Calculated properties

* POCl2F (Pnma, No. 62): r2SCAN+rVV10 net magnetic moment μ 0.00 μB per atom